Calculated properties

compound; symmetry; system; method; remark; result
tetragonal In4PAsSb2; P-4m2, no. 115; Sn at the Sb position, 1-in-8 replacement; DFT (LDA); doubtful; "total magnetic moment per cell 0.179 μ_B; largest local magnetic moment (spin contribution) 0.061 μ_B"
trigonal In5GaP5As; P3m1, no. 156; neutral missing Ga atom, 48 atoms/cell; DFT-PBEsol; -; "total magnetic moment per cell 0.998 μ_B; largest local magnetic moment (spin contribution) 0.117 μ_B"
juangodoyite Na2CuC2O6; P21/c, no. 14; Pb at the Na position, 1-in-8 replacement; DFT-r2SCAN; -; "total magnetic moment per cell 3 μ_B; largest local magnetic moment (spin contribution) 0.619 μ_B"
orthorhombic AgNCO; Cmcm, no. 63; Ti at the Ag position, 8.33% Ti-doped; vdW-DF2; doubtful: the moment doesn't fit the electron count, so bands are partly filled on this k-mesh; "total magnetic moment per cell 1.49 μ_B; largest local magnetic moment (spin contribution) 1.199 μ_B"
ScZnRhO4; Imma; Pb substituting for Rh, 1 in 4; TM; doubtful; "total magnetic moment per cell 0.207 μ_B; largest local magnetic moment (spin contribution) 0.045 μ_B"
monoclinic TaNbO5; Cc, no. 9; neutral missing O atom (site 5 of 5), 28 atoms/cell; DFT-PBEsol; doubtful: two programs disagree under PBEsol; total magnetic moment per cell 2 μ_B
tetragonal MnPd12Au3; P4/mmm, no. 123; neutral missing Pd atom (site 2 of 5), 32 atoms/cell; r²SCAN+rVV10; doubtful; total magnetic moment per cell 12.57 μ_B
cubic NaLi2Sb; Fm-3m, no. 225; neutral Li-on-Sb antisite, 32 atoms/cell; MS0; doubtful; total magnetic moment per cell 2 μ_B
orthorhombic lanthanum tantalate; -; Pd at the Ta position, 25% Pd-doped; DFT-r2SCAN; -; total magnetic moment per cell 1 μ_B
Ba4IrO6; R-3c; K substituting for Ba (8-fold site), 1 in 16; DFT-r2SCAN; -; "total magnetic moment per cell 5 μ_B; largest local magnetic moment (spin contribution) 0.702 μ_B"
3R-ScCuO2; -; Se at the Cu position, 1-in-7 replacement; DFT-PBEsol; -; "total magnetic moment per cell 1 μ_B; largest local magnetic moment (spin contribution) 0.173 μ_B"
titanium dioxide-II; -; Co at the Ti position, 12.5% Co-doped; DFT-r2SCAN; doubtful: the run may have ended in a false, metastable or unconverged electronic or spin state; "total magnetic moment per cell 5 μ_B; largest local magnetic moment (spin contribution) 3.153 μ_B"
stannite-type silver zinc tin sulfide; -; Cr at the Ag position, 25% Cr-doped; PBEsol+SOC; doubtful: the moment doesn't fit the electron count, so bands are partly filled on this k-mesh; "total magnetic moment per cell 4.827 μ_B; largest local magnetic moment (spin contribution) 3.749 μ_B; max. abs. orbital moment on a single atom 0.024 μ_B"
chalcostibite CuSbS2; Pnma; W substituting for Cu, 1 in 8; DFT-PBEsol; doubtful: the moment doesn't fit the electron count, so bands are partly filled on this k-mesh; "total magnetic moment per cell 0.540 μ_B; largest local magnetic moment (spin contribution) 0.157 μ_B"
Ba2CoGe2O7; P-421m; neutral O vacancy (next to 1 Co and 1 Ge), 24-atom cell; DFT-r2SCAN; -; "total magnetic moment per cell 6 μ_B; largest local magnetic moment (spin contribution) 2.550 μ_B"
trigonal Mg3CdZn4O8; P3m1, no. 156; neutral missing Mg atom (site 1 of 3), 48 atoms/cell; DFT-PBEsol; doubtful: the moment doesn't fit the electron count, so bands are partly filled on this k-mesh; "total magnetic moment per cell 1.693 μ_B; largest local magnetic moment (spin contribution) 0.278 μ_B"